Within PBEsol, the open step along [11-2] on the (111) surface of Ni (Fm-3m) (non-reconstructed (243) vicinal slab, 1 ML step height, 7.3 Å terrace width) is found to have a drop in ledge energy per repeat length on geometry optimization of 97 meV, a number of extra broken bonds per step period relative to the terraces (2.94 Å cutoff) of 4, a repeat distance along the step of 4.24 Å and a height difference between adjacent terraces of 2.00 Å.

The open step along [11-2] on the (111) surface of NiSi2 (fluorite structure, unreconstructed, terrace ending in a whole Si-Ni-Si layer, one layer high, from the vicinal (597) surface with terraces 13.3 Å wide, second lowest-energy edge termination in PBEsol at midway chemical potentials, whose least coordinated atom is Si with 5 neighbours, with 1 more Si atom per period than the crystal and its terraces would have) was studied in PBEsol, where its drop in ledge energy per repeat length on geometry optimization equals 372 meV, its number of extra broken bonds per step period relative to the terraces (2.80 Å cutoff) equals 4, its repeat distance along the step equals 6.60 Å and its height difference between adjacent terraces equals 3.11 Å.